- gaseous Co(SiCl3)(CO)2, name: dicarbonyl(trichlorosilyl)cobalt: r2SCAN-D4//ωB97X-D3(BJ) (remark: a ground state's spin is unsure) singlet–triplet electronic energy gap (E$_{S}$ − E$_{T}$) -0.38 eV